Calculated properties

| formula | space group | theory | energy separation between the two highest valence bands [eV] |
|---|---|---|---|
| Ba6Bi3Sb | P21/c | r2SCAN+rVV10 | 0.00 |